At the r2SCAN+rVV10 level, monoclinic BiSb3S6 (P2_1/m) shows a shear modulus of 17 GPa and a Young's modulus of 44 GPa. At the r²SCAN level, orthorhombic Sc3As2Se (Immm) shows a shear modulus of 63 GPa and a Young's modulus of 152 GPa. According to r2SCAN+U, triclinic W3MnLi4O12 (P1) has a shear modulus of 59 GPa and a Young's modulus of 149 GPa. According to r2SCAN+rVV10, rhombohedral VCs4Cl6 (R-3c) has a shear modulus of 10 GPa and a Young's modulus of 26 GPa. At the r²SCAN level, monoclinic RhNiP6 (C2/m) shows a shear modulus of 90 GPa and a Young's modulus of 222 GPa. According to r2SCAN+rVV10, monoclinic Ga3SiCN3 (Pm) has a shear modulus of 132 GPa and a Young's modulus of 328 GPa. According to r2SCAN+rVV10, cuspidine-type Ga2La4O9 has a shear modulus of 49 GPa and a Young's modulus of 129 GPa. At the r2SCAN+rVV10 level, hexagonal Al3NiTm3Si2 (P-62m) shows a shear modulus of 80 GPa and a Young's modulus of 192 GPa. At the r²SCAN level, tetragonal BaLaCuO5B (P4bm) shows a shear modulus of 60 GPa and a Young's modulus of 154 GPa. At the r²SCAN level, As2Se5 (Fdd2) shows a shear modulus of 5 GPa and a Young's modulus of 11 GPa. According to r²SCAN, Pt15ZnSi8 (I-4m2) has a shear modulus of 61 GPa and a Young's modulus of 167 GPa. At the r²SCAN level, Y2AsS (R-3m) shows a shear modulus of 59 GPa and a Young's modulus of 144 GPa.